First-principles data

Li<sub>10</sub>Zn<sub>4</sub>O<sub>9</sub> (P4<sub>2</sub>/nmc) by HSE06 -> calculated least direct gap 4.14 eV, calculated band gap with spin-orbit coupling 4.14 eV
Sc<sub>8</sub>Ge<sub>3</sub>Se<sub>4</sub>S (R-3m) by r2SCAN -> mean interband ε2 from 800 to 2500 nm 7.6
Zr2Au3Al (Fmmm) by r2SCAN -> reflectance (450 nm) 55 %, reflectance (550 nm) 61 %, reflectance (633 nm) 62 %, reflectance (650 nm) 61 %
Hf<sub>2</sub>PtZn (Amm2) by r2SCAN -> unscreened plasma energy of free electrons 3.85 eV, least unscreened plasma energy over polarisations 3.15 eV, lowest plasmon 14.73 eV, sunlight absorbed by an opaque piece 43 %, daylight through a 10 nm film 26 %, width of hyperbolic range 0.00 eV
C13H16AgClN2 (P-1) by r2SCAN + spin-orbit coupling -> valence spin splitting 0.00 meV, valence spin splitting coefficient α 0.00 eV Å, conduction spin splitting 0.00 meV, conduction spin splitting coefficient α 0.00 eV Å
BiMg<sub>2</sub>InO<sub>6</sub> (R3) by r2SCAN -> r2SCAN gap without the coupling 1.74 eV
Cu<sub>7</sub>Ag (Cmmm) by r2SCAN -> interband ε2 (0.5 eV) 24, interband ε2 (0.75 eV) 5.2, interband ε2 (1 eV) 2.0, interband ε2 (1.25 eV) 1.0, interband ε2 (1.5 eV) 0.64, interband ε2 (2 eV) 7.0
Ca<sub>2</sub>AsP (P3m1) by r2SCAN+rVV10 -> energy of formation -1.25 eV per atom
C9H20ClO3PV (P-1) by r2SCAN+rVV10 -> net moment 0.03 μB per atom
PrIrP (I4<sub>1</sub>md) by r2SCAN -> bulk modulus 145 GPa
WPd<sub>14</sub>Cu (P4/mmm) by r2SCAN -> energy of formation -0.06 eV per atom
CoSi (C2/m) by r2SCAN -> volume 10.6 Å³ per atom
Y<sub>2</sub>ScAlC (P4/mmm) by r2SCAN -> interband ε2 (0.5 eV) 25, interband ε2 (0.75 eV) 19, interband ε2 (1 eV) 16, interband ε2 (1.25 eV) 14, interband ε2 (1.5 eV) 13, interband ε2 (2 eV) 20
Mn<sub>2</sub>I<sub>3</sub>Br<sub>3</sub> (Pm) by r2SCAN+U+rVV10 -> energy of formation -0.68 eV per atom
Fe<sub>6</sub>O<sub>7</sub>F<sub>5</sub> (C2) by r2SCAN+U -> mean Bader basin volume (Fe) 7.6 Å³, mean Bader basin volume (O) 12.8 Å³, mean Bader basin volume (F) 12.2 Å³
LaNi<sub>6</sub>In<sub>6</sub> (Immm) by r2SCAN -> energy of formation -0.23 eV per atom